Calculated properties

| compound | symmetry | case | method | remark | ω_max(Γ) [cm-1] |
|---|---|---|---|---|---|
| ordered CdIn0.5Ga1.5O4 | R-3m | - | PET-OMAD-S (machine-learned potential) | without LO-TO splitting | 650 |
| 1T-niobium(IV) selenide | - | +5.4% shear, axes [11-20] and [0001] | vdW-DF-C09 | without LO-TO splitting | 304 |